According to r2SCAN+rVV10, a Si dangling bond (back-bonded to two Ge and one O) near the HfO2/SiO2/Si0.75Ge0.25(001) interface with Si0.75Ge0.25 strained to Si (0.4 Å into the Si0.75Ge0.25 from interface 4, the lower (001) face of Si0.75Ge0.25 against SiO2, total charge 0, reaction: Si-H + H′2 → Si-H′ + HH′) (remark: one path at one site in one model; the reactants have a lower arrangement; the same calculation in HSE06 missed its lab check) has a forward energy barrier of 1.66 eV and an energy change of the reaction (products minus reactants) of -0.69 eV. According to HSE, an undercoordinated C atom with three Si neighbours near the interface of 4H-SiC/SiO2 on the polar faces of the 4H-SiC (0.8 Å into the 4H-SiC from interface 2, the C face, (000-1), of 4H-SiC against SiO2, total charge +1, reaction: C-H + H on an anion → bare C + H2) (remark: one path at one site in one model; this method missed its lab check) has a forward energy barrier of 3.89 eV, a reverse barrier of 0.43 eV and an energy change of the reaction (products minus reactants) of 3.46 eV. According to HSE, an O vacancy near the interface of amorphous HfO2 on amorphous InGaZn4O7 (1.8 Å into the amorphous HfO2 from interface 2, total charge +2, reaction: H in the O vacancy + H on a nearby anion → the vacancy + H2) (remark: one path at one site in one model; not checked against measurements) has a forward energy barrier of 1.08 eV. At the r²SCAN level, oxygen vacancy (V_O) close to the interface between amorphous Al2O3 and amorphous InGaZnO4 (1.5 Å into the amorphous InGaZnO4 from interface 1, total charge +2, reaction: H in the O vacancy + H on a nearby anion → the vacancy + H2) (remark: one path at one site in one model; not checked against measurements) shows a forward energy barrier of 1.33 eV. According to HISS, a Ga dangling bond (backed by three N) near the interface of HfO2 on GaN(0001) (0.7 Å into the GaN from interface 1, the Ga face, (0001), of GaN against HfO2, total charge 0, reaction: Ga• + H2 → Ga-H + H) (remark: one path at one site in one model; the released atom ends up bonded, not free; a doubtful saddle; no saddle lies above both ends; not checked against measurements) has a forward energy barrier of 0.81 eV. According to RPBE, oxygen vacancy (V_O) close to the interface between amorphous Al2O3 and amorphous InGa3Zn2O8 (0.3 Å into the amorphous InGa3Zn2O8 from interface 1, total charge 0, reaction: the O vacancy + H2 → 2 H on its cations) (remark: one path at one site in one model; not checked against measurements) has a forward energy barrier of 1.35 eV. At the HISS level, a Ga dangling bond back-bonded to three N atoms near the interface of SiO2 on the polar faces of Al0.25Ga0.75N (0.6 Å into the Al0.25Ga0.75N from interface 1, the metal face, (0001), of Al0.25Ga0.75N against SiO2, total charge 0, reaction: Ga• + HF → Ga-F + H) (remark: one path at one site in one model; the released atom ends up bonded, not free; an end point may not be fully relaxed; the start is hardly a minimum; more than one step, with one saddle converged; no saddle lies above both ends; not checked against measurements) shows a forward energy barrier of 0.00 eV. At the HISS level, an As dangling bond (backed by one Al, one Ga and one In) near the interface of Al2O3 on As-terminated In0.5Ga0.5As(001) (1.0 Å into the In0.5Ga0.5As from interface 2, the lower As-terminated (001) face of In0.5Ga0.5As against Al2O3, total charge 0, reaction: As• + H2 → As-H + H) (remark: one path at one site in one model; the dangling bond's spin starts on another atom; the released atom ends up bonded, not free; not checked against measurements) shows a forward energy barrier of 0.97 eV, a reverse barrier of 0.25 eV and an energy change of the reaction (products minus reactants) of 0.72 eV. According to HSE, a regular silicon-silicon bond near the interface of SiO2 with (001) silicon (structural model 3) (1.6 Å into the Si from interface 1, total charge 0, reaction: Si-Si + H2O → Si-OH + H-Si) (remark: one path at one site in one model; may include a change elsewhere in the stack; not checked against measurements) has a forward energy barrier of 2.96 eV, a reverse barrier of 3.25 eV and an energy change of the reaction (products minus reactants) of -0.29 eV. At the HSE level, Si dangling bond back-bonded to one Ge, one O and one Si near the interface of HfO2/SiO2 on Si0.5Ge0.5(001) pseudomorphically strained to Si (0.4 Å into the Si0.5Ge0.5 from interface 4, the lower (001) face of Si0.5Ge0.5 against SiO2, total charge +1, reaction: Si-H + H on an anion → bare Si + H2) (remark: one path at one site in one model; the reactants have a lower arrangement; this method missed its lab check) shows a forward energy barrier of 0.90 eV and an energy change of the reaction (products minus reactants) of 0.23 eV. According to HISS, a Si dangling bond (backed by two Si and one Ge, a centre of the Pb family) near the interface of SiO2 on fully strained Si0.75Ge0.25(001) (a_∥ = a_Si) (0.9 Å into the Si0.75Ge0.25 from interface 1, total charge 0, reaction: Si-Cl + H2O → Si-OH + HCl) (remark: one path at one site in one model; not checked against measurements) has a forward energy barrier of 0.72 eV, a reverse barrier of 0.27 eV and an energy change of the reaction (products minus reactants) of 0.45 eV. According to HSE, oxygen vacancy (V_O) close to the interface between amorphous HfO2 and amorphous In2O3 (5.4 Å into the amorphous HfO2 from interface 1, total charge +2, reaction: H in the O vacancy + H on a nearby anion → the vacancy + H2) (remark: one path at one site in one model; an end point may not be fully relaxed; may include a change elsewhere in the stack; more than one step, with one saddle converged; not checked against measurements) has a forward energy barrier of 1.11 eV and a reverse barrier of 0.34 eV.